DFT results

With HSE06 hybrid DFT, we obtain for P on Mo's site in 2H-MoTe2 [P63/mmc] a minimum P–Te interatomic distance in charge state -2 of 2.62 Å and a magnitude of the P displacement from its lattice site for defect charge -2 of 1.00 Å.